Relaxed structures from a DFT study of Cd on Si's site at the perfect 60° dislocation in Si (Fd-3m)

They can include metastable forms and reference structures, such as a clean host or a free molecule. Learned potentials proposed many of the starting structures, and made any amorphous part.

The defect in the dipole's cell (CdSi575, charge -1, net moment 1 μB), relaxed in r2SCAN:
576
Lattice="18.2425 -18.9558 -1.0481 21.6862 18.9558 0.6063 0 0 15.3992" pbc="T T T"
Si 23.82 -0.405 -0.184
Si 25.961 0.44 -0.19
Si 17.62 -2.762 -0.064
Si 19.823 -16.204 0.01
Si 22.107 -15.407 0.022
Si 20.044 -6.721 0.048
Si 22.253 -5.927 0.044
Si 15.472 -3.598 0.005
Si 22.089 -3.561 -0.039
Si 24.292 -2.745 -0.022
Si 15.516 -15.403 0.071
Si 15.651 -13.061 0.138
Si 22.268 -13.041 0.07
Si 24.539 -12.281 0.109
Si 17.852 -12.239 0.089
Si 17.892 -9.884 0.106
Si 24.579 -9.892 0.105
Si 20.1 -9.083 0.08
Si 13.496 -6.835 0.144
Si 26.811 -6.683 0.111
Si 15.636 -5.951 0.086
Si 28.885 -3.347 0.095
Si 11.298 -3.179 0.141
Si 13.536 -9.154 0.175
Si 26.827 -9.094 0.161
Si 29.026 -5.763 0.161
Si 11.337 -9.885 0.344
Cd 31.335 -2.618 0.295
Si 10.894 -0.931 0.33
Si 9.126 -6.142 0.481
Si 38.8 -0.426 0.513
Si 34.587 0.466 0.528
Si 6.912 -6.785 0.604
Si 9.143 -3.856 0.587
Si 32.364 -0.198 0.552
Si 34.997 2.782 0.744
Si 4.993 -2.747 0.754
Si 30.795 3.827 0.909
Si 33.023 6.763 0.884
Si 5.438 -0.411 0.968
Si 7.712 0.312 1.037
Si 1.149 0.41 0.973
Si 30.809 6.116 1.007
Si 8.403 2.621 1.132
Si 28.596 9.864 1.142
Si 29.068 0.881 1.161
Si 28.643 3.131 1.344
Si 10.844 3.295 1.34
Si 10.843 5.75 1.292
Si 26.443 6.808 1.338
Si 13.086 9.074 1.305
Si 26.399 9.128 1.307
Si 24.301 13.066 1.348
Si 17.677 5.914 1.429
Si 24.298 5.932 1.396
Si 13.095 6.645 1.355
Si 19.889 6.71 1.429
Si 19.834 9.074 1.397
Si 15.34 9.883 1.366
Si 22.047 9.877 1.375
Si 22.094 12.237 1.392
Si 15.38 12.283 1.35
Si 17.66 13.03 1.406
Si 24.461 15.418 1.416
Si 15.623 2.727 1.493
Si 22.311 2.746 1.542
Si 17.831 3.548 1.513
Si 24.463 3.579 1.477
Si 17.827 15.4 1.453
Si 20.116 16.188 1.471
Si 13.975 -0.456 1.674
Si 20.536 -0.414 1.725
Si 16.113 0.39 1.661
Si 22.713 0.403 1.733
Si 27.181 -0.31 1.755
Si 18.746 -3.568 1.878
Si 14.373 -2.807 1.925
Si 20.928 -2.762 1.866
Si 16.535 -16.232 1.976
Si 18.767 -15.398 1.95
Si 18.931 -13.038 2.004
Si 21.168 -12.24 1.997
Si 21.214 -9.873 2.006
Si 16.793 -9.097 2.037
Si 23.45 -9.085 2.02
Si 16.733 -6.744 2.012
Si 23.408 -6.706 1.983
Si 18.917 -5.929 1.966
Si 25.636 -5.889 2.015
Si 12.362 -3.908 2.045
Si 25.48 -3.503 1.961
Si 27.697 -2.64 1.987
Si 14.578 -12.258 2.072
Si 14.61 -9.923 2.098
Si 27.975 -9.913 2.104
Si 30.219 -6.584 2.105
Si 12.432 -6.191 2.122
Si 32.515 -5.818 2.217
Si 10.234 -9.165 2.307
Si 32.724 -3.425 2.348
Si 31.19 0.757 2.303
Si 10.227 -6.864 2.366
Si 35.032 -2.744 2.368
Si 8.124 -2.951 2.546
Si 35.537 -0.413 2.451
Si 37.795 0.388 2.465
Si 5.863 -5.965 2.552
Si 5.939 -3.638 2.647
Si 33.958 3.622 2.684
Si 10.847 -0.898 2.775
Si 31.745 2.974 2.806
Si 34.058 5.95 2.784
Si 2.195 -0.399 2.898
Si 4.482 0.405 2.937
Si 8.569 -0.669 2.957
Si 4.956 2.742 2.994
Si 29.717 6.823 2.982
Si 29.696 9.127 3.038
Si 7.302 3.467 3.059
Si 7.422 5.858 3.091
Si 27.553 6.037 3.245
Si 9.711 6.606 3.194
Si 11.963 9.929 3.207
Si 25.31 9.93 3.226
Si 12.151 2.628 3.32
Si 14.286 5.883 3.3
Si 16.521 6.699 3.339
Si 23.192 6.725 3.319
Si 16.478 9.08 3.298
Si 23.136 9.08 3.293
Si 18.719 9.864 3.321
Si 18.77 12.233 3.327
Si 25.344 12.258 3.258
Si 21.013 13.03 3.328
Si 25.56 2.79 3.421
Si 14.397 3.499 3.381
Si 21.177 3.557 3.446
Si 27.651 3.71 3.373
Si 21.008 5.916 3.361
Si 21.194 15.391 3.385
Si 23.437 16.219 3.37
Si 12.689 0.308 3.501
Si 18.994 2.748 3.459
Si 17.22 -0.422 3.629
Si 19.383 0.401 3.621
Si 23.921 -0.393 3.682
Si 26.093 0.481 3.68
Si 22.077 -3.558 3.822
Si 17.628 -2.766 3.794
Si 24.281 -2.745 3.847
Si 19.83 -16.196 3.864
Si 15.471 -15.428 3.906
Si 22.11 -15.394 3.873
Si 22.274 -13.028 3.92
Si 17.84 -12.251 3.937
Si 20.096 -9.087 3.929
Si 20.042 -6.722 3.896
Si 15.637 -5.955 3.942
Si 22.252 -5.925 3.894
Si 15.483 -3.6 3.851
Si 29.072 -3.306 3.948
Si 11.22 -2.999 3.854
Si 15.632 -13.075 3.977
Si 24.547 -12.265 3.957
Si 17.885 -9.891 3.956
Si 24.592 -9.873 3.953
Si 26.847 -9.07 4.009
Si 13.51 -6.87 4.05
Si 26.834 -6.646 3.96
Si 29.086 -5.753 4.015
Si 13.542 -9.18 4.056
Si 11.336 -9.9 4.201
Si 31.52 -2.628 4.192
Si 32.076 -0.29 4.228
Si 9.135 -6.098 4.319
Si 34.418 0.418 4.332
Si 6.921 -6.759 4.445
Si 9.136 -3.799 4.409
Si 38.825 -0.428 4.375
Si 5.018 -2.749 4.621
Si 34.93 2.741 4.572
Si 33.015 6.75 4.745
Si 1.147 0.418 4.822
Si 30.799 3.814 4.805
Si 5.54 -0.424 4.859
Si 30.798 6.106 4.882
Si 7.883 0.29 4.975
Si 8.436 2.627 4.993
Si 28.599 9.888 4.987
Si 10.85 5.753 5.146
Si 26.428 6.851 5.134
Si 26.395 9.162 5.128
Si 10.859 3.302 5.198
Si 24.298 5.939 5.24
Si 13.099 6.647 5.204
Si 13.087 9.075 5.152
Si 19.835 9.073 5.247
Si 15.344 9.874 5.214
Si 22.049 9.876 5.226
Si 22.097 12.238 5.244
Si 15.383 12.273 5.196
Si 24.309 13.061 5.209
Si 15.612 2.728 5.339
Si 28.719 2.982 5.334
Si 24.451 3.584 5.331
Si 17.673 5.911 5.278
Si 19.888 6.707 5.282
Si 17.665 13.026 5.254
Si 17.872 15.392 5.321
Si 24.477 15.416 5.28
Si 20.145 16.186 5.333
Si 22.302 2.752 5.385
Si 17.828 3.542 5.362
Si 13.841 -0.5 5.496
Si 16.008 0.379 5.495
Si 22.713 0.409 5.549
Si 20.548 -0.415 5.556
Si 18.745 -3.572 5.736
Si 20.923 -2.763 5.723
Si 27.25 -0.321 5.677
Si 16.51 -16.232 5.816
Si 18.753 -15.402 5.797
Si 21.165 -12.241 5.848
Si 23.412 -6.704 5.832
Si 18.923 -5.931 5.817
Si 12.288 -3.738 5.808
Si 25.533 -3.506 5.787
Si 14.373 -2.809 5.762
Si 27.787 -2.642 5.839
Si 18.925 -13.042 5.853
Si 14.593 -12.275 5.927
Si 21.215 -9.873 5.855
Si 16.797 -9.096 5.888
Si 23.453 -9.084 5.87
Si 16.741 -6.742 5.863
Si 12.384 -6.062 5.939
Si 25.647 -5.889 5.867
Si 14.626 -9.949 5.957
Si 27.975 -9.911 5.954
Si 30.226 -6.603 5.969
Si 10.237 -9.142 6.149
Si 32.517 -5.858 6.071
Si 32.638 -3.463 6.119
Si 10.218 -6.84 6.207
Si 34.993 -2.752 6.184
Si 31.38 0.663 6.24
Si 35.47 -0.415 6.253
Si 37.758 0.386 6.29
Si 5.883 -5.962 6.408
Si 8.189 -2.951 6.418
Si 29.098 0.879 6.411
Si 5.987 -3.631 6.51
Si 34.002 3.627 6.544
Si 34.073 5.952 6.637
Si 2.18 -0.395 6.732
Si 4.447 0.417 6.748
Si 31.814 2.944 6.655
Si 4.958 2.749 6.837
Si 29.703 6.859 6.832
Si 8.773 -0.727 6.915
Si 7.303 3.482 6.9
Si 7.421 5.869 6.936
Si 29.697 9.156 6.886
Si 9.71 6.611 7.042
Si 27.574 3.887 7.143
Si 27.501 6.17 7.065
Si 16.478 9.07 7.147
Si 23.143 9.081 7.144
Si 11.964 9.916 7.06
Si 25.328 9.906 7.087
Si 25.363 12.243 7.114
Si 12.153 2.596 7.179
Si 14.393 3.488 7.234
Si 14.283 5.874 7.151
Si 21.016 5.914 7.212
Si 16.518 6.689 7.189
Si 23.202 6.727 7.17
Si 18.718 9.859 7.171
Si 18.767 12.228 7.178
Si 21.01 13.024 7.178
Si 21.201 15.384 7.244
Si 23.433 16.222 7.218
Si 18.997 2.746 7.307
Si 25.561 2.79 7.259
Si 21.181 3.554 7.3
Si 17.217 -0.418 7.443
Si 12.752 0.281 7.425
Si 19.394 0.399 7.449
Si 23.823 -0.402 7.515
Si 25.965 0.44 7.508
Si 17.61 -2.761 7.636
Si 19.825 -16.201 7.71
Si 22.111 -15.402 7.722
Si 20.044 -6.723 7.747
Si 22.255 -5.926 7.744
Si 15.465 -3.598 7.706
Si 22.099 -3.56 7.661
Si 24.31 -2.741 7.679
Si 15.483 -15.433 7.769
Si 15.635 -13.082 7.837
Si 22.275 -13.034 7.77
Si 17.841 -12.251 7.789
Si 24.548 -12.269 7.809
Si 17.887 -9.892 7.806
Si 24.593 -9.874 7.804
Si 20.097 -9.087 7.78
Si 13.495 -6.833 7.844
Si 26.84 -6.645 7.814
Si 15.634 -5.95 7.785
Si 29.091 -3.301 7.827
Si 11.297 -3.179 7.841
Si 13.536 -9.151 7.875
Si 26.849 -9.071 7.861
Si 29.095 -5.755 7.874
Si 11.337 -9.881 8.045
Si 31.539 -2.635 8.034
Si 10.894 -0.931 8.031
Si 9.125 -6.141 8.183
Si 38.802 -0.426 8.214
Si 32.23 -0.325 8.161
Si 34.507 0.397 8.222
Si 6.911 -6.783 8.308
Si 9.143 -3.855 8.287
Si 34.95 2.732 8.434
Si 5.002 -2.748 8.454
Si 30.795 3.841 8.613
Si 33.023 6.77 8.585
Si 5.443 -0.412 8.668
Si 7.715 0.311 8.737
Si 1.152 0.411 8.674
Si 30.809 6.127 8.711
Si 8.405 2.621 8.832
Si 28.595 9.867 8.85
Si 29.051 0.907 8.861
Si 28.641 3.156 9.046
Si 10.845 3.293 9.039
Si 10.843 5.747 8.992
Si 26.44 6.812 9.044
Si 13.086 9.065 9.005
Si 26.397 9.131 9.011
Si 24.304 13.063 9.047
Si 17.679 5.906 9.123
Si 24.297 5.933 9.097
Si 13.095 6.639 9.053
Si 19.889 6.708 9.128
Si 19.837 9.072 9.095
Si 15.345 9.863 9.062
Si 22.049 9.874 9.074
Si 22.097 12.233 9.091
Si 15.387 12.259 9.054
Si 17.663 13.023 9.105
Si 24.474 15.415 9.116
Si 15.622 2.727 9.191
Si 22.31 2.746 9.242
Si 17.832 3.543 9.21
Si 24.462 3.58 9.18
Si 17.835 15.393 9.159
Si 20.125 16.187 9.173
Si 13.974 -0.456 9.373
Si 20.535 -0.413 9.422
Si 16.112 0.389 9.36
Si 22.714 0.404 9.431
Si 27.183 -0.298 9.458
Si 18.758 -15.401 9.647
Si 18.741 -3.57 9.572
Si 25.536 -3.497 9.636
Si 14.369 -2.808 9.626
Si 20.921 -2.763 9.556
Si 16.522 -16.239 9.672
Si 18.928 -13.04 9.702
Si 21.167 -12.239 9.695
Si 21.217 -9.871 9.704
Si 16.79 -9.1 9.736
Si 23.454 -9.081 9.719
Si 16.731 -6.746 9.71
Si 23.415 -6.701 9.68
Si 18.914 -5.93 9.663
Si 25.649 -5.883 9.716
Si 12.36 -3.909 9.746
Si 27.784 -2.614 9.698
Si 14.574 -12.264 9.77
Si 14.607 -9.927 9.796
Si 27.973 -9.919 9.806
Si 30.226 -6.616 9.826
Si 12.431 -6.191 9.822
Si 32.52 -5.883 9.928
Si 32.634 -3.495 9.948
Si 10.233 -9.164 10.008
Si 34.989 -2.766 10.045
Si 31.173 0.701 9.992
Si 10.226 -6.864 10.068
Si 35.505 -0.434 10.141
Si 8.126 -2.951 10.248
Si 37.774 0.379 10.157
Si 5.863 -5.963 10.255
Si 5.941 -3.637 10.35
Si 33.957 3.612 10.377
Si 10.848 -0.898 10.476
Si 31.755 2.928 10.475
Si 34.054 5.942 10.479
Si 2.198 -0.4 10.597
Si 4.484 0.405 10.635
Si 8.57 -0.669 10.658
Si 4.957 2.742 10.693
Si 29.718 6.818 10.689
Si 29.697 9.123 10.744
Si 7.302 3.466 10.758
Si 7.421 5.857 10.79
Si 27.552 6.036 10.949
Si 9.709 6.601 10.893
Si 11.962 9.906 10.912
Si 25.309 9.931 10.929
Si 12.15 2.626 11.02
Si 14.286 5.879 11
Si 16.525 6.684 11.033
Si 23.191 6.725 11.02
Si 16.486 9.059 10.991
Si 23.136 9.079 10.994
Si 18.721 9.858 11.019
Si 18.772 12.228 11.029
Si 25.344 12.258 10.96
Si 21.015 13.026 11.025
Si 25.562 2.79 11.122
Si 14.397 3.496 11.081
Si 21.176 3.557 11.146
Si 27.654 3.709 11.084
Si 21.007 5.915 11.061
Si 21.208 15.387 11.079
Si 23.447 16.217 11.065
Si 12.69 0.307 11.202
Si 18.993 2.747 11.159
Si 17.22 -0.423 11.327
Si 19.383 0.4 11.32
Si 23.92 -0.393 11.378
Si 26.092 0.481 11.39
Si 15.483 -3.602 11.55
Si 22.078 -3.559 11.497
Si 17.628 -2.767 11.491
Si 24.282 -2.746 11.513
Si 19.827 -16.198 11.559
Si 15.466 -15.434 11.605
Si 22.107 -15.395 11.569
Si 22.272 -13.03 11.618
Si 17.837 -12.254 11.636
Si 20.094 -9.089 11.627
Si 20.04 -6.724 11.592
Si 15.635 -5.958 11.64
Si 22.25 -5.926 11.589
Si 11.22 -2.999 11.556
Si 15.628 -13.08 11.674
Si 24.545 -12.267 11.656
Si 17.884 -9.894 11.653
Si 24.59 -9.875 11.652
Si 26.845 -9.074 11.71
Si 13.508 -6.875 11.749
Si 26.833 -6.65 11.663
Si 29.084 -5.761 11.722
Si 29.074 -3.314 11.684
Si 13.54 -9.185 11.754
Si 11.334 -9.909 11.9
Si 31.533 -2.675 11.859
Si 32.075 -0.334 11.927
Si 9.134 -6.097 12.02
Si 34.411 0.405 12.033
Si 6.921 -6.759 12.147
Si 9.136 -3.798 12.112
Si 38.816 -0.432 12.065
Si 5.017 -2.748 12.321
Si 34.925 2.73 12.267
Si 33.013 6.738 12.442
Si 1.141 0.417 12.515
Si 30.812 3.76 12.49
Si 5.54 -0.423 12.558
Si 30.804 6.065 12.576
Si 7.883 0.289 12.675
Si 8.435 2.626 12.692
Si 28.599 9.888 12.689
Si 10.848 5.749 12.846
Si 26.428 6.849 12.837
Si 26.394 9.161 12.83
Si 10.858 3.299 12.898
Si 24.297 5.938 12.941
Si 13.097 6.64 12.905
Si 13.087 9.063 12.858
Si 19.834 9.072 12.949
Si 15.35 9.844 12.902
Si 22.047 9.876 12.926
Si 15.393 12.226 12.901
Si 22.096 12.238 12.945
Si 24.307 13.061 12.909
Si 15.612 2.727 13.04
Si 28.729 2.946 13.034
Si 24.45 3.584 13.032
Si 17.673 5.909 12.98
Si 19.887 6.707 12.982
Si 17.662 13.017 12.954
Si 17.863 15.386 13.002
Si 24.476 15.417 12.981
Si 20.139 16.182 13.008
Si 22.302 2.751 13.084
Si 17.828 3.542 13.063
Si 13.843 -0.502 13.196
Si 16.009 0.378 13.195
Si 22.712 0.408 13.249
Si 20.548 -0.415 13.254
Si 18.751 -3.573 13.429
Si 20.931 -2.764 13.412
Si 27.238 -0.341 13.382
Si 16.512 -16.235 13.513
Si 18.753 -15.405 13.493
Si 21.163 -12.245 13.546
Si 23.401 -6.714 13.528
Si 18.923 -5.932 13.515
Si 12.29 -3.74 13.509
Si 25.473 -3.519 13.457
Si 14.375 -2.811 13.462
Si 27.691 -2.676 13.526
Si 18.924 -13.044 13.551
Si 14.591 -12.28 13.626
Si 21.21 -9.877 13.553
Si 16.796 -9.098 13.587
Si 23.446 -9.093 13.568
Si 16.741 -6.743 13.561
Si 12.384 -6.065 13.638
Si 25.629 -5.901 13.564
Si 14.624 -9.954 13.656
Si 27.973 -9.914 13.656
Si 30.224 -6.595 13.679
Si 32.531 -5.865 13.741
Si 32.688 -3.505 13.742
Si 10.237 -9.148 13.847
Si 10.219 -6.844 13.906
Si 34.994 -2.768 13.858
Si 35.474 -0.427 13.951
Si 37.757 0.381 13.984
Si 31.393 0.594 13.967
Si 5.88 -5.96 14.108
Si 8.186 -2.95 14.12
Si 29.109 0.836 14.119
Si 5.984 -3.629 14.212
Si 34 3.611 14.245
Si 34.069 5.941 14.335
Si 2.174 -0.395 14.428
Si 4.442 0.416 14.446
Si 31.819 2.899 14.361
Si 4.954 2.747 14.535
Si 29.709 6.841 14.522
Si 8.771 -0.726 14.615
Si 7.301 3.48 14.598
Si 7.419 5.866 14.635
Si 29.7 9.143 14.58
Si 9.709 6.609 14.741
Si 27.584 3.869 14.838
Si 27.507 6.154 14.761
Si 23.141 9.082 14.844
Si 11.961 9.923 14.761
Si 25.326 9.907 14.787
Si 25.361 12.245 14.814
Si 12.153 2.596 14.879
Si 14.393 3.488 14.935
Si 14.282 5.874 14.854
Si 21.015 5.914 14.912
Si 16.517 6.692 14.892
Si 23.2 6.728 14.87
Si 16.476 9.073 14.851
Si 18.716 9.861 14.871
Si 18.766 12.229 14.88
Si 21.007 13.027 14.877
Si 21.185 15.388 14.934
Si 23.421 16.223 14.913
Si 18.997 2.747 15.009
Si 25.561 2.788 14.957
Si 21.182 3.554 15
Si 17.218 -0.419 15.143
Si 12.752 0.281 15.125
Si 19.395 0.399 15.151
